Simulation summary

We ran r2SCAN+U on SrFeF₄ (C2/c, monoclinic) and found that its elastic constant (C44) is 32.8 GPa, its elastic constant (C55) is 30.1 GPa, its elastic constant (C66) is 30.5 GPa, its elastic constant (C15) is -2.4 GPa, its elastic constant (C25) is -0.2 GPa and its elastic constant (C35) is -6.8 GPa.
We ran r2SCAN on TiNb₄C₄ (I4/m, tetragonal) and found that its elastic constant (C16) is 20.3 GPa.
When SrLaAgSi₃ (Fmmm, orthorhombic) is calculated with r2SCAN, the elastic constant (C44) is 44.1 GPa, the elastic constant (C55) is 58.0 GPa and the elastic constant (C66) is 47.2 GPa.
We ran r2SCAN+rVV10 on C₂H₁₀N₂O₆P₂Zn₂ (P2₁/c, monoclinic) and found that its elastic constant (C46) is 7.9 GPa.
When BaTaF₇ (P2₁/m, monoclinic) is calculated with r2SCAN, the elastic constant (C46) is -7.9 GPa.
When Sb2OSeS (C2/m) is calculated with r2SCAN+rVV10, the elastic constant (C44) is 41.2 GPa, the elastic constant (C55) is 9.6 GPa, the elastic constant (C66) is 14.5 GPa, the elastic constant (C15) is -1.1 GPa, the elastic constant (C25) is -7.8 GPa and the elastic constant (C35) is -6.6 GPa.
When PuRuB4 (Pbam) is calculated with r2SCAN, the elastic constant (C11) is 495 GPa, the elastic constant (C12) is 95.4 GPa, the elastic constant (C13) is 121 GPa, the elastic constant (C22) is 500 GPa, the elastic constant (C23) is 120 GPa and the elastic constant (C33) is 396 GPa.
When NbV₂S₆ (C2/m, monoclinic) is calculated with r2SCAN+rVV10, the elastic constant (C44) is 39.2 GPa, the elastic constant (C55) is 35.0 GPa, the elastic constant (C66) is 28.3 GPa, the elastic constant (C15) is 11.0 GPa, the elastic constant (C25) is 0.6 GPa and the elastic constant (C35) is 26.2 GPa.
When KPrP₄O₁₂ (C2/c, monoclinic) is calculated with r2SCAN, the elastic constant (C11) is 76.7 GPa, the elastic constant (C12) is 0.1 GPa, the elastic constant (C13) is 11.5 GPa, the elastic constant (C22) is 52.7 GPa, the elastic constant (C23) is 21.2 GPa and the elastic constant (C33) is 83.6 GPa.
We ran r2SCAN+rVV10 on Zn₄MnTe₅ (I4̄, tetragonal) and found that its elastic constant (C16) is 7.2 GPa.
When V2Pd6Pt (C2/m) is calculated with r2SCAN, the elastic constant (C44) is 111 GPa, the elastic constant (C55) is 98.1 GPa, the elastic constant (C66) is 111 GPa, the elastic constant (C15) is -4.0 GPa, the elastic constant (C25) is 7.5 GPa and the elastic constant (C35) is 0.5 GPa.
When YSc₂Pt₉ (P4/mmm, tetragonal) is calculated with r2SCAN, the elastic constant (C11) is 295 GPa, the elastic constant (C12) is 161 GPa, the elastic constant (C13) is 160 GPa, the elastic constant (C33) is 296 GPa, the elastic constant (C44) is 103 GPa and the elastic constant (C66) is 104 GPa.
When Nb₂WAu (Cmmm, orthorhombic) is calculated with r2SCAN, the elastic constant (C44) is 32.8 GPa, the elastic constant (C55) is 48.5 GPa and the elastic constant (C66) is 97.7 GPa.
When CuMnFeTe3 (P21/m) is calculated with r2SCAN+rVV10, the elastic constant (C44) is 16.5 GPa, the elastic constant (C55) is 18.3 GPa, the elastic constant (C66) is 12.7 GPa, the elastic constant (C15) is 4.6 GPa, the elastic constant (C25) is 3.4 GPa and the elastic constant (C35) is 13.1 GPa.
We ran r2SCAN+rVV10 on C₁₂H₇LaN₂O₇ (Cc, monoclinic) and found that its elastic constant (C11) is 71.9 GPa, its elastic constant (C12) is 31.3 GPa, its elastic constant (C13) is 25.0 GPa, its elastic constant (C22) is 77.3 GPa, its elastic constant (C23) is 25.7 GPa and its elastic constant (C33) is 29.8 GPa.
When SrPdZn₃ (Cmcm, orthorhombic) is calculated with r2SCAN, the elastic constant (C11) is 78.4 GPa, the elastic constant (C12) is 57.8 GPa, the elastic constant (C13) is 54.9 GPa, the elastic constant (C22) is 80.7 GPa, the elastic constant (C23) is 59.3 GPa and the elastic constant (C33) is 66.5 GPa.
When ScAgAu (I4mm, tetragonal) is calculated with r2SCAN, the elastic constant (C11) is 143 GPa, the elastic constant (C12) is 109 GPa, the elastic constant (C13) is 82.6 GPa, the elastic constant (C33) is 204 GPa, the elastic constant (C44) is 52.6 GPa and the elastic constant (C66) is 88.6 GPa.
We ran r2SCAN on La₂Mg₃Co₂Al (Cm, monoclinic) and found that its elastic constant (C44) is 50.6 GPa, its elastic constant (C55) is 36.6 GPa, its elastic constant (C66) is 25.2 GPa, its elastic constant (C15) is -4.0 GPa, its elastic constant (C25) is 3.9 GPa and its elastic constant (C35) is -1.9 GPa.
We ran r2SCAN+rVV10 on Y₃Bi₂S (P3̄m1, trigonal) and found that its elastic constant (C11) is 119 GPa, its elastic constant (C12) is 35.3 GPa, its elastic constant (C13) is 52.4 GPa, its elastic constant (C33) is 112 GPa, its elastic constant (C44) is 61.0 GPa and its elastic constant (C14) is 18.9 GPa.
When MnVSbO6 (Pbcn) is calculated with r2SCAN+U, the elastic constant (C44) is 77.3 GPa, the elastic constant (C55) is 96.1 GPa and the elastic constant (C66) is 54.8 GPa.
When CaLa₂YSe₄ (P2/m, monoclinic) is calculated with r2SCAN+rVV10, the elastic constant (C11) is 121 GPa, the elastic constant (C12) is 36.1 GPa, the elastic constant (C13) is 58.3 GPa, the elastic constant (C22) is 121 GPa, the elastic constant (C23) is 58.7 GPa and the elastic constant (C33) is 103 GPa.
When NiRh₃In₄ (I4/mmm, tetragonal) is calculated with r2SCAN (remark: elastically unstable), the elastic constant (C11) is 254 GPa, the elastic constant (C12) is 88.5 GPa, the elastic constant (C13) is 140 GPa, the elastic constant (C33) is 210 GPa, the elastic constant (C44) is 77.3 GPa and the elastic constant (C66) is -14.4 GPa.
We ran r2SCAN on Ca₃Ir₂Cu₂Si₄ (Immm, orthorhombic) and found that its elastic constant (C44) is 53.4 GPa, its elastic constant (C55) is 65.7 GPa and its elastic constant (C66) is 80.0 GPa.
When Rb₂MoAs₂O₉ (P1̄, triclinic) is calculated with r2SCAN, the elastic constant (C44) is 18.7 GPa, the elastic constant (C55) is 17.5 GPa, the elastic constant (C66) is 14.2 GPa, the elastic constant (C14) is 5.3 GPa, the elastic constant (C15) is 0.6 GPa and the elastic constant (C16) is 4.9 GPa.